First-principles data

PBEsol predicts that the (100) surface plane of Co2NiSi6 (space group I4/mmm, tetragonal) (7.5 Å film) has a mean distance to the nearest neighbour of 2.292 Å, a distance between the film's outermost nuclei of 5.902 Å and a shortest distance between two atoms of 2.247 Å.
PBEsol predicts that the (010) surface plane of SrTaNO2 (space group Pmc2_1, orthorhombic) (5.7 Å film) has a mean distance to the nearest neighbour of 2.003 Å, a distance between the film's outermost nuclei of 4.197 Å and a shortest distance between two atoms of 1.817 Å.